{"formula": "CuAl2", "sg": "I4/mcm", "case": "P trapped at a vacancy of Cu", "xc": "DFT (r2SCAN)", "remark": "not checked against measurements", "log10 of the vacancy concentration per host atom required to trap 50% of the P at 100 °C": -17.3, "log10 of the vacancy concentration per host atom required to trap 50% of the P at 400 °C": -9.8, "log10 of the vacancy concentration per host atom required to trap 50% of the P at 800 °C": -6.3}
{"formula": "TiAl", "sg": "P4/mmm", "case": "P at a vacancy trap on the Ti sublattice", "xc": "r2SCAN+rVV10 on rescaled r2SCAN geometries", "remark": "not checked against measurements; run without spin, though r2SCAN would give the crystal moments", "log10 of the vacancy concentration per host atom required to trap 50% of the P at 100 °C": -49.6, "log10 of the vacancy concentration per host atom required to trap 50% of the P at 400 °C": -28.5, "log10 of the vacancy concentration per host atom required to trap 50% of the P at 800 °C": -18.7}